Simulation summary

MoNi9Ga2 (P4/mmm), neutral Ni vacancy (site 1 of 4), 48-atom cell by DFT (r2SCAN) -> density of states within about 0.4 eV of the Fermi level 0.703 states/eV per atom
Zr₃GaN₂ (P6₃/mmc), Al incorporated on the Ga sublattice, 1/6 substitution by vdW-DF3-opt2 -> density of states within about 0.4 eV of the Fermi level 0.448 states/eV per atom
Nb3Te (Pm-3n), Se substituting for Te, 25% Se by DFT (PBEsol) -> density of states within about 0.4 eV of the Fermi level 0.549 states/eV per atom
NbO (Pm3̄m), Gd incorporated on the Nb sublattice, 1/12 substitution by WC -> density of states within about 0.4 eV of the Fermi level 0.354 states/eV per atom, spin polarisation near the Fermi level -2.99 %, net spin moment of the cell 6.891 μB, largest spin moment on one atom 6.873 μB
Ti₅Zn₂Al (I4/mmm), Nb incorporated on the Ti sublattice (next to 4 Al and 8 Ti), 1/20 substitution by hybrid DFT (HSE06) -> density of states within about 0.4 eV of the Fermi level 0.714 states/eV per atom
Ba3ZrRu2O9 (P63/mmc) by DFT (PBEsol) -> density of states within about 0.4 eV of the Fermi level 0.474 states/eV per atom
Mg₂Ga (P31m), neutral vacancy on the Mg sublattice (13-fold site), cell size N_atoms = 54 by hybrid DFT (HSE06) -> density of states within about 0.4 eV of the Fermi level 0.304 states/eV per atom
V₆PtAl (Pm3̄) by HISS -> density of states within about 0.4 eV of the Fermi level 0.634 states/eV per atom
CrB-type MnB by DFT (r2SCAN) -> density of states within about 0.4 eV of the Fermi level 0.351 states/eV per atom, spin polarisation near the Fermi level 8.01 %, largest spin moment on one atom 2.233 μB
Cu₂BiO₄ (I4₁/a) by vdW-DF-cx -> density of states within about 0.4 eV of the Fermi level 0.473 states/eV per atom, spin polarisation near the Fermi level 1.50 %, largest spin moment on one atom 0.021 μB
Hf₂V₃Rh (R3̄m), Sc incorporated on the Hf sublattice, 1/8 substitution by DFT (r2SCAN) (remark: doubtful: the average over energy may be far from the value at the Fermi level itself, and can even change the other way) -> density of states within about 0.4 eV of the Fermi level 0.884 states/eV per atom
Sc₄Ge₂O (I4/mmm) by DFT (r2SCAN) -> density of states within about 0.4 eV of the Fermi level 0.754 states/eV per atom
Cr3Si-type Nb₃Al by OFR2 -> density of states within about 0.4 eV of the Fermi level 1.258 states/eV per atom
MoAl₂ (Cmcm) by DFT-LDA -> density of states within about 0.4 eV of the Fermi level 0.305 states/eV per atom
PtRh₂S₄ (I4₁/amd), Se incorporated on the S sublattice, 1/16 substitution by hybrid DFT (HSE06) -> density of states within about 0.4 eV of the Fermi level 0.407 states/eV per atom
MnCu3Al4 (P4/mmm), neutral Al vacancy (14-fold site), 32-atom cell by TM -> density of states within about 0.4 eV of the Fermi level 0.335 states/eV per atom, spin polarisation near the Fermi level -4.45 %, net spin moment of the cell 10.97 μB, largest spin moment on one atom 2.740 μB
Nb₃Cr₃C (Fd3̄m), Ta incorporated on the Nb sublattice, 1/12 substitution by v2-sregTM (remark: doubtful: the average over energy may be far from the value at the Fermi level itself, and can even change the other way) -> density of states within about 0.4 eV of the Fermi level 0.760 states/eV per atom
ordered Zr₀.₅Ti₀.₅Te₂ (P2/m) by r2SCAN+D3(BJ) -> density of states within about 0.4 eV of the Fermi level 0.382 states/eV per atom
Y₅Si₃ (P6₃/mcm), Rh incorporated on the Si sublattice, 1/12 substitution by hybrid DFT (HSE06) -> density of states within about 0.4 eV of the Fermi level 0.459 states/eV per atom
Mn₄BeSn₇ (Immm), middle dopant–dopant configuration by DFT (PBEsol) -> density of states within about 0.4 eV of the Fermi level 0.600 states/eV per atom, spin polarisation near the Fermi level -24.09 %, net spin moment of the cell 16.37 μB, largest spin moment on one atom 2.224 μB, interaction energy of the pair (negative for attraction) -0.313 eV
Mn2CoAl2B2 (Cmmm) by hybrid DFT (HSE06) -> density of states within about 0.4 eV of the Fermi level 0.211 states/eV per atom, spin polarisation near the Fermi level 14.15 %, largest spin moment on one atom 0.913 μB
LaZrTe₃ (C2/m), neutral vacancy on the Zr sublattice, cell size N_atoms = 30 by optPBE-vdW -> density of states within about 0.4 eV of the Fermi level 0.420 states/eV per atom
NbTa₄Mo (P1̄) by hybrid DFT (HSE06) -> density of states within about 0.4 eV of the Fermi level 0.816 states/eV per atom
PtIn2 (Fm-3m), As substituting for Pt, 1 in 8 by MS-PBEl -> density of states within about 0.4 eV of the Fermi level 0.325 states/eV per atom
BaYCu2Ge2 (P-3m1), La substituting for Ba, 1 in 4 by SG4 -> density of states within about 0.4 eV of the Fermi level 0.425 states/eV per atom
ordered LaTe₀.₅Se₀.₂₅S₀.₂₅ (P2/m) by DFT-LDA -> density of states within about 0.4 eV of the Fermi level 0.570 states/eV per atom
La₃Ir₄P₄ (Immm) by hybrid DFT (HSE06) -> density of states within about 0.4 eV of the Fermi level 0.254 states/eV per atom
La₂AgSi₂ (P4/mbm), neutral B at an interstitial site, cell size N_atoms = 30 by DFT (r2SCAN) -> density of states within about 0.4 eV of the Fermi level 0.490 states/eV per atom
BaCuBi (P6̄m2), Ag incorporated on the Cu sublattice, 1/8 substitution by vdW-DF2 -> density of states within about 0.4 eV of the Fermi level 0.294 states/eV per atom
Hf₂Cr₃Ir (P6₃/mmc), Ti incorporated on the Hf sublattice, 8.33% Ti doping by DFT (PBEsol) -> density of states within about 0.4 eV of the Fermi level 0.940 states/eV per atom
Sr₂Cu₄GeAs₃ (P4̄m2), neutral vacancy on the As sublattice (5-fold site), cell size N_atoms = 30 by r2SCAN+SOC -> density of states within about 0.4 eV of the Fermi level 0.339 states/eV per atom
La₄GeAsS₂ (P2/m), neutral vacancy on the As sublattice, cell size N_atoms = 32 by HISS -> density of states within about 0.4 eV of the Fermi level 0.277 states/eV per atom